| crystal | lab value | theory | computed band gap [eV] |
|---|---|---|---|
| wurtzite boron phosphide | BP (zinc blende, F-43m): band gap 2.0 eV | HSE06 hybrid DFT | 1.70 |